Relaxed structures from a DFT study of interstitial Fe at the 90° Shockley partial in Ge (Fd-3m)

They can include metastable forms and reference structures, such as a clean host or a free molecule. Learned potentials proposed many of the starting structures, and made any amorphous part.

The defect in the dipole's cell (FeGe576, net moment 2 μB), relaxed in r2SCAN:
577
Lattice="19.6782 -19.7375 0.0104 21.9969 19.7375 -0.0297 0 0 16.0607" pbc="T T T"
Ge 20.514 -16.857 0.016
Ge 22.793 -16.019 0.014
Ge 15.747 -13.567 0.014
Ge 22.701 -13.561 0.01
Ge 18.062 -12.736 0.015
Ge 24.979 -12.695 0.008
Ge 11.011 -10.298 0.015
Ge 18.026 -10.27 0.011
Ge 24.95 -10.253 0.005
Ge 20.347 -9.451 0.009
Ge 20.374 -6.989 0.01
Ge 27.27 -6.997 -0.003
Ge 15.733 -6.16 0.003
Ge 22.698 -6.166 0.006
Ge 29.578 -6.197 0.021
Ge 8.614 -6.146 0.008
Ge 29.611 -3.753 0.033
Ge 36.335 -3.809 -0.011
Ge 15.833 -3.691 0.004
Ge 22.797 -3.705 0.009
Ge 3.832 -2.878 0.02
Ge 18.205 -2.88 0.003
Ge 25.126 -2.882 0.002
Ge 18.519 -0.427 0.01
Ge 1.136 0.414 0.031
Ge 20.853 0.416 -0.01
Ge 35.574 2.812 0.023
Ge 7.677 2.916 -0.005
Ge 21.145 2.868 0.002
Ge 14.357 3.019 0.017
Ge 30.625 3.576 0.019
Ge 23.49 3.7 -0.001
Ge 37.863 3.705 0.01
Ge 16.659 3.766 0.003
Ge 30.657 6.081 0.006
Ge 16.721 6.202 0.005
Ge 23.608 6.161 -0.003
Ge 33.005 6.933 -0.011
Ge 19.027 7.006 -0.002
Ge 25.951 6.972 -0.002
Ge 25.983 9.442 -0.005
Ge 12.161 9.457 -0.013
Ge 19.049 9.453 0
Ge 14.46 10.256 0.022
Ge 21.352 10.28 -0.008
Ge 28.316 10.261 0.008
Ge 21.317 12.737 -0.01
Ge 28.291 12.739 -0.005
Ge 16.727 13.498 -0.011
Ge 23.622 13.562 -0.012
Ge 23.527 16.023 -0.013
Ge 18.904 16.83 -0.012
Ge 3.501 -0.415 0.081
Ge 7.953 0.448 0.071
Ge 14.435 12.688 0.057
Ge 31.925 -2.998 0.167
Ge 13.924 0.642 0.275
Ge 32.506 -0.678 0.76
Ge 11.605 0.649 1.305
Ge 34.823 -0.641 1.752
Ge 11.043 3.001 1.841
Ge 12.199 -6.084 1.943
Ge 12.234 -3.578 1.875
Ge 24.324 0.406 1.947
Ge 8.72 7.066 1.938
Ge 17.075 -16.855 2.031
Ge 19.362 -16.013 2.03
Ge 19.244 -13.557 2.019
Ge 26.129 -13.528 1.999
Ge 14.512 -12.797 2.018
Ge 21.545 -12.731 2.016
Ge 14.506 -10.3 2.01
Ge 21.508 -10.274 2.013
Ge 28.38 -10.251 1.984
Ge 16.844 -9.464 2.02
Ge 30.693 -9.498 2.004
Ge 9.841 -9.438 2.023
Ge 23.81 -9.44 2.014
Ge 30.686 -7.08 2.012
Ge 16.876 -6.985 2.023
Ge 23.835 -6.989 2.012
Ge 9.846 -6.928 2.011
Ge 19.22 -6.172 2.019
Ge 26.145 -6.171 2.005
Ge 5.036 -3.688 2.034
Ge 19.323 -3.704 2.023
Ge 26.233 -3.718 2.009
Ge 35.232 -3.034 2.017
Ge 21.671 -2.877 2.013
Ge 28.546 -2.917 2.046
Ge 7.358 -2.828 2.043
Ge 14.678 -2.817 1.988
Ge 28.802 -0.455 1.973
Ge 21.956 -0.422 1.996
Ge 17.489 0.424 2.039
Ge 39.389 0.418 1.989
Ge 4.271 2.885 2.015
Ge 17.714 2.881 2.016
Ge 24.655 2.858 1.99
Ge 34.186 3.524 1.996
Ge 27.054 3.644 1.978
Ge 20.036 3.705 2.01
Ge 6.514 3.767 1.98
Ge 13.271 3.898 1.997
Ge 34.168 6.047 1.991
Ge 27.13 6.125 1.993
Ge 20.145 6.162 2.006
Ge 13.3 6.303 2.011
Ge 29.494 6.917 2.03
Ge 15.609 7.035 2.013
Ge 22.465 6.993 2.003
Ge 29.51 9.423 2.009
Ge 15.613 9.462 2.025
Ge 22.5 9.456 2.003
Ge 17.907 10.276 2.01
Ge 24.822 10.278 2
Ge 17.871 12.718 2.01
Ge 24.797 12.745 2
Ge 20.157 13.552 2.001
Ge 27.116 13.581 2.001
Ge 20.06 16.002 1.995
Ge 22.337 16.844 1.994
Ge 22.032 19.307 2.004
Ge 32.976 -6.292 2.108
Ge 15.176 -0.386 2.085
Ge 4.675 0.433 2.088
Ge 31.717 2.761 2.099
Ge 32.964 -3.872 2.17
Ge 7.088 -0.356 2.197
Ge 31.092 0.357 2.428
Ge 11.741 -0.357 3.608
Ge 35.799 0.354 3.832
Ge 11.131 -2.766 3.91
Ge 38.202 -0.439 3.94
Ge 27.663 0.378 3.95
Ge 9.889 3.853 3.863
Ge 9.876 6.276 3.922
Ge 20.531 -16.851 4.035
Ge 22.805 -16.01 4.034
Ge 15.737 -13.584 4.02
Ge 22.698 -13.559 4.024
Ge 18.056 -12.75 4.023
Ge 24.984 -12.728 4.017
Ge 11.01 -10.305 4.025
Ge 18.026 -10.283 4.021
Ge 24.943 -10.285 4.016
Ge 20.348 -9.461 4.02
Ge 27.235 -9.467 3.999
Ge 13.338 -9.43 4.008
Ge 20.378 -6.999 4.02
Ge 27.236 -7.04 4.011
Ge 13.352 -6.925 3.985
Ge 29.546 -6.31 4.015
Ge 22.698 -6.168 4.018
Ge 8.684 -6.056 4.029
Ge 15.714 -6.132 4.027
Ge 29.571 -3.905 4.029
Ge 36.345 -3.78 4.049
Ge 22.799 -3.711 4.014
Ge 15.787 -3.65 4.035
Ge 8.672 -3.535 4.023
Ge 3.804 -2.888 4.032
Ge 18.18 -2.865 4.031
Ge 25.121 -2.886 4.011
Ge 3.484 -0.424 4.038
Ge 25.347 -0.429 3.988
Ge 1.16 0.423 4.013
Ge 20.864 0.415 4.036
Ge 28.165 2.81 4.027
Ge 35.503 2.824 3.979
Ge 14.29 2.908 3.981
Ge 21.161 2.87 4.012
Ge 7.625 3.015 4.015
Ge 16.6 3.713 4.016
Ge 23.511 3.698 3.998
Ge 37.825 3.685 3.989
Ge 16.697 6.166 4.02
Ge 23.621 6.165 4.004
Ge 33.003 6.922 4.007
Ge 19.008 6.982 4.012
Ge 25.968 6.977 3.999
Ge 12.162 7.07 4.016
Ge 19.037 9.433 4.013
Ge 12.156 9.488 4.023
Ge 26.003 9.458 4.002
Ge 14.47 10.24 4.044
Ge 21.34 10.269 4.011
Ge 28.341 10.295 4.007
Ge 21.308 12.726 4.01
Ge 28.339 12.791 4.002
Ge 16.726 13.517 4.028
Ge 23.61 13.552 4.005
Ge 23.508 16.009 4.001
Ge 18.91 16.844 4.001
Ge 18.494 -0.411 4.088
Ge 14.034 0.446 4.064
Ge 30.612 3.576 4.131
Ge 30.647 6.08 4.073
Ge 14.456 12.66 4.081
Ge 31.801 -3.009 4.182
Ge 8.053 0.626 4.301
Ge 31.231 -0.657 4.717
Ge 10.362 0.639 5.343
Ge 28.915 -0.648 5.762
Ge 34.92 -0.452 5.943
Ge 39.367 0.411 5.947
Ge 10.923 2.981 5.872
Ge 17.035 -16.863 6.031
Ge 19.335 -16.027 6.036
Ge 19.233 -13.567 6.034
Ge 26.128 -13.511 6.04
Ge 14.561 -12.741 6.026
Ge 21.536 -12.742 6.033
Ge 14.532 -10.263 6.013
Ge 21.497 -10.286 6.031
Ge 28.388 -10.259 6.001
Ge 23.8 -9.459 6.023
Ge 30.688 -9.463 6.038
Ge 9.84 -9.444 6.033
Ge 16.865 -9.447 6.026
Ge 16.892 -6.978 6.023
Ge 23.817 -7.012 6.026
Ge 30.683 -7.043 6.046
Ge 9.845 -6.939 6.032
Ge 19.234 -6.168 6.025
Ge 26.123 -6.207 6.018
Ge 12.193 -6.091 6.009
Ge 26.179 -3.772 6.022
Ge 5.019 -3.712 6.028
Ge 19.34 -3.707 6.024
Ge 12.221 -3.589 5.985
Ge 28.482 -3.027 6.008
Ge 21.686 -2.876 6.023
Ge 35.175 -2.923 6.028
Ge 7.321 -2.825 6.02
Ge 21.979 -0.424 6.033
Ge 24.312 0.42 6.013
Ge 4.279 2.898 6.031
Ge 17.697 2.873 6.025
Ge 24.63 2.873 6.017
Ge 13.232 3.743 5.999
Ge 20.026 3.697 6.013
Ge 27.006 3.681 6.012
Ge 34.327 3.667 6.021
Ge 6.527 3.792 6.045
Ge 34.238 6.143 6.01
Ge 13.268 6.188 6.008
Ge 20.141 6.158 6.018
Ge 27.112 6.152 6.018
Ge 8.736 7.046 5.957
Ge 15.575 6.99 6.031
Ge 22.466 6.984 6.012
Ge 29.466 6.967 6.044
Ge 15.595 9.43 6.05
Ge 22.499 9.446 6.014
Ge 29.498 9.454 6.023
Ge 17.898 10.246 6.023
Ge 24.821 10.265 6.01
Ge 17.873 12.687 6.022
Ge 24.792 12.732 6.009
Ge 20.151 13.554 6.016
Ge 27.11 13.56 6.009
Ge 20.063 16.012 6.014
Ge 22.344 16.85 6.011
Ge 22.05 19.318 5.985
Ge 32.981 -6.268 6.089
Ge 32.957 -3.846 6.141
Ge 14.632 -2.815 6.068
Ge 6.808 -0.386 6.131
Ge 4.506 0.431 6.07
Ge 17.315 0.429 6.097
Ge 32.002 2.8 6.111
Ge 14.891 -0.347 6.204
Ge 32.641 0.393 6.382
Ge 10.232 -0.391 7.621
Ge 10.853 -2.804 7.917
Ge 27.931 0.326 7.863
Ge 36.05 0.387 7.926
Ge 9.893 3.842 7.913
Ge 20.513 -16.856 8.047
Ge 22.793 -16.018 8.045
Ge 15.748 -13.56 8.04
Ge 22.701 -13.56 8.041
Ge 18.064 -12.734 8.043
Ge 24.979 -12.694 8.038
Ge 11.012 -10.296 8.042
Ge 18.027 -10.267 8.04
Ge 24.951 -10.252 8.035
Ge 13.349 -9.453 8.023
Ge 20.348 -9.45 8.038
Ge 27.253 -9.434 8.009
Ge 13.379 -6.966 8
Ge 20.376 -6.988 8.039
Ge 27.271 -6.995 8.026
Ge 15.734 -6.159 8.033
Ge 22.7 -6.166 8.035
Ge 29.579 -6.195 8.047
Ge 8.615 -6.146 8.038
Ge 36.323 -3.793 8.015
Ge 8.531 -3.67 8.029
Ge 15.833 -3.69 8.033
Ge 22.801 -3.704 8.035
Ge 18.205 -2.88 8.033
Ge 25.131 -2.883 8.027
Ge 18.518 -0.427 8.04
Ge 25.507 -0.438 7.959
Ge 38.352 -0.434 7.987
Ge 20.852 0.415 8.02
Ge 28.193 2.796 7.983
Ge 35.55 2.829 8.025
Ge 7.678 2.917 8.027
Ge 21.135 2.868 8.023
Ge 14.357 3.019 8.047
Ge 30.609 3.579 8.03
Ge 23.475 3.701 8.013
Ge 37.848 3.711 8.02
Ge 16.659 3.765 8.033
Ge 30.653 6.085 8.029
Ge 16.721 6.201 8.037
Ge 23.605 6.162 8.024
Ge 9.868 6.264 7.967
Ge 33.004 6.938 8.013
Ge 12.166 7.039 8.01
Ge 19.027 7.004 8.028
Ge 25.948 6.975 8.024
Ge 25.982 9.444 8.023
Ge 12.161 9.46 8.019
Ge 19.05 9.451 8.032
Ge 21.352 10.281 8.023
Ge 28.315 10.262 8.032
Ge 21.318 12.738 8.022
Ge 28.291 12.739 8.023
Ge 16.721 13.509 8.018
Ge 23.623 13.563 8.019
Ge 23.528 16.023 8.019
Ge 18.897 16.835 8.017
Ge 29.612 -3.75 8.053
Ge 3.833 -2.878 8.052
Ge 3.501 -0.414 8.115
Ge 1.136 0.415 8.066
Ge 7.954 0.448 8.103
Ge 14.459 10.261 8.057
Ge 14.432 12.696 8.093
Ge 31.92 -2.974 8.173
Ge 13.924 0.641 8.306
Ge 32.515 -0.626 8.648
Ge 11.606 0.649 9.336
Ge 34.799 -0.62 9.754
Ge 12.235 -3.579 9.906
Ge 11.045 3.001 9.873
Ge 19.241 -13.558 10.049
Ge 26.129 -13.527 10.03
Ge 14.528 -12.776 10.047
Ge 21.543 -12.733 10.046
Ge 14.515 -10.286 10.039
Ge 21.505 -10.276 10.043
Ge 28.38 -10.247 10.014
Ge 16.85 -9.456 10.05
Ge 30.693 -9.49 10.035
Ge 23.808 -9.443 10.044
Ge 30.683 -7.07 10.044
Ge 23.831 -6.994 10.042
Ge 9.846 -6.93 10.042
Ge 19.224 -6.168 10.048
Ge 26.14 -6.179 10.035
Ge 12.2 -6.085 9.973
Ge 26.224 -3.729 10.037
Ge 35.22 -3.011 10.043
Ge 21.674 -2.877 10.041
Ge 14.678 -2.818 10.018
Ge 28.797 -0.489 9.993
Ge 21.961 -0.423 10.022
Ge 24.332 0.4 9.969
Ge 39.372 0.419 10.02
Ge 4.271 2.886 10.046
Ge 17.715 2.88 10.045
Ge 24.616 2.856 10.005
Ge 26.992 3.646 9.982
Ge 34.214 3.575 10.012
Ge 20.036 3.704 10.039
Ge 6.514 3.769 10.011
Ge 13.273 3.898 10.028
Ge 27.121 6.126 10.019
Ge 34.192 6.079 10.011
Ge 20.145 6.16 10.036
Ge 13.3 6.303 10.042
Ge 29.487 6.924 10.049
Ge 15.609 7.036 10.045
Ge 22.465 6.993 10.032
Ge 8.72 7.069 9.969
Ge 29.506 9.428 10.035
Ge 22.501 9.455 10.033
Ge 17.906 10.278 10.038
Ge 24.822 10.278 10.03
Ge 17.868 12.721 10.036
Ge 24.797 12.745 10.03
Ge 20.155 13.555 10.031
Ge 27.118 13.579 10.032
Ge 20.055 16.006 10.023
Ge 22.334 16.846 10.023
Ge 22.021 19.308 10.035
Ge 17.056 -16.853 10.053
Ge 19.349 -16.015 10.055
Ge 9.842 -9.441 10.053
Ge 16.88 -6.979 10.053
Ge 32.966 -6.262 10.138
Ge 5.037 -3.69 10.065
Ge 19.326 -3.702 10.052
Ge 28.535 -2.939 10.07
Ge 7.358 -2.828 10.074
Ge 15.177 -0.386 10.116
Ge 4.675 0.434 10.12
Ge 17.49 0.423 10.069
Ge 31.772 2.831 10.063
Ge 15.612 9.464 10.057
Ge 32.947 -3.831 10.193
Ge 7.089 -0.357 10.228
Ge 31.091 0.335 10.323
Ge 11.742 -0.358 11.639
Ge 11.132 -2.767 11.941
Ge 35.755 0.355 11.867
Ge 9.89 3.854 11.893
Ge 24.983 -12.728 12.048
Ge 24.943 -10.285 12.046
Ge 27.235 -9.464 12.03
Ge 13.34 -9.429 12.039
Ge 27.235 -7.037 12.043
Ge 13.353 -6.925 12.017
Ge 29.545 -6.3 12.049
Ge 22.697 -6.17 12.049
Ge 22.797 -3.712 12.045
Ge 25.119 -2.89 12.041
Ge 25.355 -0.433 12.014
Ge 38.174 -0.437 11.968
Ge 1.154 0.423 12.043
Ge 27.675 0.369 11.977
Ge 28.075 2.819 12.021
Ge 35.494 2.83 12.011
Ge 14.293 2.907 12.012
Ge 21.157 2.869 12.044
Ge 7.625 3.016 12.045
Ge 16.605 3.712 12.048
Ge 23.503 3.696 12.029
Ge 30.46 3.658 12.033
Ge 37.819 3.683 12.02
Ge 23.619 6.163 12.034
Ge 9.876 6.278 11.952
Ge 33.024 6.918 12.038
Ge 19.009 6.982 12.042
Ge 25.964 6.978 12.027
Ge 12.162 7.073 12.046
Ge 19.038 9.433 12.041
Ge 26.002 9.458 12.031
Ge 21.341 10.269 12.041
Ge 28.342 10.292 12.039
Ge 21.308 12.726 12.038
Ge 28.34 12.789 12.033
Ge 23.61 13.552 12.035
Ge 23.506 16.009 12.03
Ge 18.904 16.848 12.029
Ge 20.522 -16.852 12.062
Ge 22.799 -16.01 12.062
Ge 15.736 -13.583 12.051
Ge 22.696 -13.56 12.054
Ge 18.056 -12.751 12.055
Ge 11.011 -10.306 12.058
Ge 18.026 -10.284 12.052
Ge 20.347 -9.462 12.051
Ge 20.377 -7 12.05
Ge 8.685 -6.059 12.06
Ge 15.715 -6.131 12.058
Ge 29.562 -3.893 12.067
Ge 36.34 -3.779 12.07
Ge 15.788 -3.649 12.066
Ge 8.672 -3.536 12.054
Ge 3.803 -2.889 12.061
Ge 18.182 -2.865 12.061
Ge 3.48 -0.424 12.068
Ge 18.497 -0.411 12.117
Ge 14.035 0.445 12.094
Ge 20.869 0.414 12.065
Ge 30.651 6.123 12.102
Ge 16.699 6.165 12.05
Ge 12.155 9.492 12.053
Ge 14.466 10.25 12.071
Ge 14.448 12.673 12.106
Ge 16.722 13.518 12.052
Ge 31.786 -2.976 12.225
Fe 31.552 1.576 12.249
Ge 8.054 0.627 12.331
Ge 31.179 -0.678 12.951
Ge 10.363 0.64 13.373
Ge 28.853 -0.659 13.849
Ge 10.924 2.981 13.901
Ge 14.534 -10.262 14.045
Ge 28.387 -10.259 14.032
Ge 12.194 -6.092 14.04
Ge 12.222 -3.589 14.016
Ge 7.32 -2.825 14.05
Ge 34.918 -0.488 13.993
Ge 24.315 0.417 14.042
Ge 39.353 0.406 13.976
Ge 13.233 3.743 14.028
Ge 20.032 3.696 14.049
Ge 26.985 3.684 14.042
Ge 13.269 6.189 14.037
Ge 20.142 6.158 14.049
Ge 27.106 6.153 14.047
Ge 8.735 7.047 13.987
Ge 22.467 6.982 14.044
Ge 22.5 9.444 14.045
Ge 17.898 10.246 14.049
Ge 24.822 10.264 14.042
Ge 17.872 12.687 14.046
Ge 24.791 12.731 14.039
Ge 20.15 13.554 14.044
Ge 27.11 13.559 14.04
Ge 20.061 16.012 14.04
Ge 22.343 16.85 14.039
Ge 22.042 19.317 14.013
Ge 17.029 -16.866 14.065
Ge 19.33 -16.03 14.067
Ge 19.23 -13.57 14.066
Ge 26.127 -13.511 14.07
Ge 14.566 -12.74 14.059
Ge 21.533 -12.745 14.064
Ge 21.494 -10.289 14.062
Ge 23.796 -9.464 14.054
Ge 30.686 -9.461 14.069
Ge 9.84 -9.447 14.066
Ge 16.866 -9.446 14.057
Ge 16.893 -6.977 14.054
Ge 23.811 -7.018 14.058
Ge 30.681 -7.041 14.078
Ge 9.846 -6.94 14.064
Ge 32.978 -6.26 14.12
Ge 19.234 -6.168 14.056
Ge 26.115 -6.216 14.052
Ge 26.162 -3.784 14.058
Ge 5.019 -3.712 14.057
Ge 19.34 -3.707 14.055
Ge 28.459 -3.043 14.054
Ge 21.687 -2.877 14.054
Ge 35.188 -2.945 14.064
Ge 14.633 -2.815 14.099
Ge 21.981 -0.425 14.064
Ge 4.506 0.431 14.098
Ge 17.318 0.428 14.127
Ge 4.276 2.898 14.059
Ge 17.702 2.873 14.059
Ge 24.619 2.871 14.051
Ge 34.379 3.666 14.088
Ge 6.525 3.792 14.073
Ge 34.247 6.139 14.052
Ge 15.575 6.991 14.058
Ge 29.461 6.965 14.086
Ge 15.595 9.432 14.074
Ge 29.498 9.453 14.058
Ge 32.956 -3.836 14.175
Ge 6.808 -0.386 14.159
Ge 14.893 -0.347 14.234
Ge 32.092 2.779 14.231
Ge 32.684 0.35 14.569
Ge 10.231 -0.391 15.651
Ge 10.853 -2.804 15.947
Ge 27.903 0.344 15.919
Ge 9.892 3.841 15.942
Ge 27.252 -9.436 16.041
Ge 13.379 -6.967 16.031
Ge 25.492 -0.435 16.002
Ge 38.357 -0.441 16.025
Ge 36.054 0.367 15.965
Ge 28.202 2.808 16
Ge 9.868 6.263 15.996
Ge 12.166 7.037 16.039
Ge 13.348 -9.456 16.054
Ge 8.53 -3.669 16.058
